{"formula": "4H-CSi", "case": "P-on-Si substitution next to an O-on-C substitution (PSi–OC), 4H polytype, charge +1, Cs symmetry", "xc": "PBEsol at r2SCAN's lattice", "average distance between the defect O atom and 3 neighboring Si atoms [Å]": 1.812, "average distance between the defect P atom and 3 neighboring C atoms [Å]": 1.843}
{"formula": "beta-N₄Si₃", "case": "O-on-N substitution (ON), charge +1, C3h symmetry", "xc": "PBEsol at r2SCAN's lattice", "average distance between the defect O atom and 3 neighboring Si atoms [Å]": 1.797}